Calculated properties

1. In2AuAlSb4 (space group P-4m2, tetragonal), on the lattice of In2GaAlSb4: vdW-DF-cx calculated band gap 0.00 eV